SrCaO2 (space group P4/mmm) | r2SCAN meta-GGA | maximum phonon frequency: 527 cm⁻¹ | frequency of the uppermost LO branch as q → 0: 527 cm⁻¹ | mean phonon frequency: 246 cm⁻¹ | θD (from mean phonon frequency): 473 K | largest gap in the phonon spectrum: 0 cm⁻¹ | zero-point vibrational energy (ZPVE): 45.8 meV/atom
CoPdP (space group P4/nmm) | r2SCAN meta-GGA | maximum phonon energy: 56 meV